Calculated properties

At the RPBE level, a 4-atom Ta cluster on bare tetragonal W2N(001), of the β-Mo2N type (unreacted with the surface) (remark: the same calculation in r2SCAN+rVV10 missed its lab check; rests on an intact structure that is metastable against reacting with the surface; the surface is metastable, as it has a lower form) shows an energy of the heaped or upright form less the flat-lying form of 2.19 eV.

At the r2SCAN-D4/SMD//B3LYP-D4 with no outer waters level, the aqueous conversion of [Mn(OH)2(H2O)3] (distorted trigonal bipyramidal, sextet) to [Mn(OH)2(H2O)2] (tetrahedral, sextet) (balanced by liquid water) (remark: not checked against measurements) shows a standard Gibbs energy change (ΔG°, 25 °C) of 3.2 kJ/mol.